Simulation summary

- amorphous SiO2 with 4.1 OH/nm², reaction O-Si(OEt)3* + H2O → O-Si(OH)(OEt)2* + EtOH (co-reactant's ligand exchange; following O-H* + Si(OEt)4 → O-Si(OEt)3* + EtOH; the grafted Si is bonded to one O of the surface), 1.45 nm² cell: transition-state theory on rev-vdW-DF2//r2SCAN+rVV10 (remark: r2SCAN+rVV10 missed its lab check on barriers; a higher saddle may lie on the way; a lower path may exist; one patch of a glass that a learned potential made) log10 of the rate of crossing the barrier in s⁻¹ (from the gas at 1 Torr, per free site, 100 °C) -6.5, log10 of the rate of crossing the barrier in s⁻¹ (from the gas at 1 Torr, per free site, 200 °C) -4.9, log10 of the rate of crossing the barrier in s⁻¹ (from the gas at 1 Torr, per free site, 300 °C) -3.9, log10 of the rate of crossing the barrier in s⁻¹ (from the gas at 1 Torr, per free site, 400 °C) -3.1, log10 of the rate constant of crossing the barrier in s⁻¹ (from the adsorbed state, 100 °C) -1.6, log10 of the rate constant of crossing the barrier in s⁻¹ (from the adsorbed state, 200 °C) 1.1
- otherwise hydrogen-terminated Si(001)-2×1 surface, reaction GeH3Cl(g) → GeH3* + Cl* (dissociative adsorption) at the two atoms of one dimer (bare Si and bare Si), 2.36 nm² cell: transition-state theory on rev-vdW-DF2//r2SCAN+rVV10 (remark: r2SCAN+rVV10 missed its lab check on barriers) log10 of the rate of crossing the barrier in s⁻¹ (from the gas at 1 Torr, per free site, 400 °C) 4.5, log10 of the rate of crossing the barrier in s⁻¹ (from the gas at 1 Torr, per free site, 600 °C) 4.0, log10 of the rate of crossing the barrier in s⁻¹ (from the gas at 1 Torr, per free site, 800 °C) 3.7, log10 of the rate of crossing the barrier in s⁻¹ (from the gas at 1 Torr, per free site, 1000 °C) 3.5, log10 of the rate constant of crossing the barrier in s⁻¹ (from the adsorbed state, 400 °C) 11.5, log10 of the rate constant of crossing the barrier in s⁻¹ (from the adsorbed state, 600 °C) 11.7